Computed values

formula & symmetry & system & observed & functional & remark & result \\
\hline
melt-quenched amorphous InGaZnO4 (quench rate 3 K/ps) & - & O atom (neighbours Ga at 1.85 Å (which has 4 O), Zn at 1.96 Å (3 O), Zn at 1.99 Å (5 O); 2.73 Å from the defect) at an O vacancy (charge +1; the missing O was bonded to 1 In, 1 Ga and 1 Zn; nearest metals In at 1.8 Å, Ga at 2.2 Å, Zn at 2.2 Å, Zn at 2.8 Å and Ga at 3.0 Å) & - & HSE06 on r²SCAN geometries & a learned potential made the glass; it may ionize in a larger cell; this form is never the stable one in HSE06 & net s spin on the atom (in its PAW sphere) 0.010 electrons; net p spin on the atom (in its PAW sphere) 0.042 electrons \\
WC-type TaN & - & Cu at the Ta position (CuTa) & - & r²SCAN & not checked against measurements & lowest principal value of the elastic dipole (positive if it expands the crystal) -12.4 eV; middle principal value of the elastic dipole (positive if it expands the crystal) 0.2 eV; highest principal value of the elastic dipole (positive if it expands the crystal) 0.2 eV \\
amorphous HfO2 with 6.7 OH/nm² & - & tetrakis(dimethylamido)hafnium adsorbed on a full inhibitor layer of acetylacetone (enol) (bound by Hacac + OH* → C5H7O2* + H2O; 3.3 per nm²), 1.19 nm² cell & - & transition-state theory on HSE06-D3(BJ)//r²SCAN+rVV10 & not checked against measurements; one patch of a glass that a learned potential made; with estimated vibrations & log10 of the rate constant of molecular desorption in s⁻¹ (150 °C) 10.8; log10 of the rate constant of molecular desorption in s⁻¹ (250 °C) 12.4 \\
TiN & Fm-3m & (375) surface, unreconstructed, vicinal to N-ended (111), second lowest-energy edge termination in PBEsol at midway chemical potentials, whose least coordinated atom is N with 2 neighbours, stoichiometric & TiN (Fm-3m): work function = 4.7 eV & GGA-PBEsol & not checked against measurements & work function 6.33 eV \\
bare Rh(111) & - & C atom (in CO; bonded to O, and to 3 Rh of the surface; one of 2 alike) of reacted Mo(CO)6 (split into C4MoO4 (on Rh) and 2 × CO (on Rh)), coverage 1.01 per nm² & - & r²SCAN+rVV10 & other products may be lower & bond length C-O 1.18 Å; shortest bond length C-Rh (to the surface) 2.04 Å; longest bond length C-Rh (to the surface) 2.09 Å; height above the adsorbate-free surface's top heavy atom 1.4 Å \\
silicon-rich amorphous SiN:H containing 13 at.% hydrogen (modeled as Si52N56H16) & - & reaction Si-Si + H2O → Si-OH + H-Si of one molecule with one Si-Si bond, at one 2.58 Å bond picked as typical, with the attacked Si bonded to 3 N and 1 Si, and the leaving Si to 3 N and 1 Si at angles of 100°, 117° and 123° to the bond & - & r²SCAN+rVV10 & the glass is a bond-switching model; other bonds change too & zero-point correction to the reaction energy (from the free gas and the empty glass) 0.10 eV \\
gaseous Sn(NHMe)4 & - & name: tetrakis(methylamido)tin & - & ωB97M-V//ωB97X-D3(BJ) & - & N 2p share of the orbital emptied by vertical ionization 86 %; H 1s share of the orbital emptied by vertical ionization 10 %; root-mean-square radius of the orbital emptied by vertical ionization 2.2 Å \\
reaction Ru(C2H5)Cp(CO)2* → Ru(C2H5)Cp(CO)* + CO* on Ru(10-11) & - & - & - & harmonic transition-state theory on optB88-vdW//rev-vdW-DF2 & the same calculation in rev-vdW-DF2 missed its lab check on barriers; a bond is so stretched that an adsorbate may be little more than its pieces; the saddle is mainly another motion than the bond's breaking & log10 of the backward rate constant in s⁻¹ (300 °C, per site at unit coverages) -2.5 \\
isolated neutral Mg–P atom pair & - & lowest electronic state found, head-on collision, by centre-of-mass energy & - & scalar-relativistic Hartree-Fock & not checked against measurements & distance of closest approach (at 1000 eV) 0.3775 Å; distance of closest approach (at 3000 eV) 0.2312 Å \\
the gas-phase reaction HfCpCl3 + Si(NH2)4 → Hf(NH2)CpCl2 + SiCl(NH2)3 & - & second reactant: a molecular model of an amino group; surface modeled: silicon nitride & - & transition-state theory with Eckart tunneling on PW6B95-D3(BJ)//ωB97X-D3(BJ) & not checked against measurements; the pair has a much lower bound form, so the molecule may stay on the site instead; another of the model's groups binds in the highest saddle, which may lie too low; overstated, as the saddle lies below the reactants & log10 of the rate constant in cm³ molecule⁻¹ s⁻¹ (100 °C, high-pressure limit) -15.0; log10 of the rate constant in cm³ molecule⁻¹ s⁻¹ (200 °C, high-pressure limit) -14.8; log10 of the rate constant in cm³ molecule⁻¹ s⁻¹ (300 °C, high-pressure limit) -15.1; log10 of the rate constant in cm³ molecule⁻¹ s⁻¹ (400 °C, high-pressure limit) -15.4 \\
gaseous mmp & - & name: 1-methoxy-2-methyl-2-propoxyl radical & - & CCSD(T)//ωB97X-D3(BJ) & not checked against measurements & vertical ionization energy 9.33 eV; adiabatic ionization energy (the cation is rearranged) 5.55 eV; vertical electron affinity 1.86 eV; anion vertical detachment energy 2.18 eV \\
decomposition of chemisorbed or physisorbed CH3CH2CH2CH to surface-bound CH3CH2CH2C and H on Co/Si-terminated CoSi(100) & - & - & - & r²SCAN+rVV10//rev-vdW-DF2 & not checked against measurements; the slab's lower magnetic state isn't used & reaction energy (each species adsorbed separately) 0.15 eV \\
the reaction Si3H8* + Br* → SiH3SiH2SiH2* + HBr* on Si-terminated TaSi2(10-12) & - & - & - & r²SCAN+rVV10//rev-vdW-DF2 & the same calculation in rev-vdW-DF2 missed its lab check & activation barrier from the separately adsorbed reactants 1.75 eV \\
β-Si3N4(0001) (6.0 NH2/nm², 6.0 NH/nm²) & - & C atom (in C9H17HfN2; bonded to 3 H and N; one of 4 alike) of the adsorbed product of the step N-H* + HfCp(NMe2)3 → N-Hf(C5H5)(NMe2)2* + HNMe2, coverage 0.67 per nm² & - & r²SCAN on r²SCAN+rVV10 geometries & the product may have lower forms & Bader charge of C (ground state) 0.33 e; Bader charge of C (with the core hole, counting its charge) -0.77 e; adsorbate's gain of Bader electrons with the core hole (which overstates the charge transfer) 0.11; range of the initial-state C 1s shifts over the like atoms (highest less lowest) 0.33 eV \\
a free-standing (010) film of 6 cation layers cut from non-polar orthorhombic (Pbcn) Hf0.5Zr0.5O2 & - & indexed on a 4.9 × 5.7 × 5.2 Å cell, Hf and Zr in alternate planes, with 2 H2O taken up on each face per 26 Å² cell & - & r²SCAN+rVV10 & not checked against measurements; it may have no barrier to the lower form; sensitive to the arrangement of H; only metastable & mean cation Bader charge in cation layer 1 (counted from the face with the higher vacuum level) 2.68 e; mean cation Bader charge in cation layer 2 (counted from the face with the higher vacuum level) 2.68 e; mean cation Bader charge in cation layer 3 (counted from the face with the higher vacuum level) 2.68 e; mean cation Bader charge in cation layer 4 (counted from the face with the higher vacuum level) 2.68 e; mean cation Bader charge in cation layer 5 (counted from the face with the higher vacuum level) 2.68 e; mean cation Bader charge in cation layer 6 (counted from the face with the higher vacuum level) 2.68 e \\
interstitial O in amorphous In-Zn oxide (In:Zn = 1:3) & - & at a site where it rests at charge 0 as a peroxide ion, with O bonded to Zn at 1.98 Å, In at 2.18 Å, and O bonded to Zn at 1.94 Å, Zn at 2.08 Å, In at 2.27 Å & - & HSE06 (relaxed in HSE06) & a learned potential made the glass; not checked against measurements, and a related check on crystals missed; one site in one model; includes a lasting rearrangement of the glass & transition level below conduction band (0/-1) 0.37 eV; transition level above valence band (0/-2) 1.43 eV; transition level above valence band (0/-1) 1.76 eV \\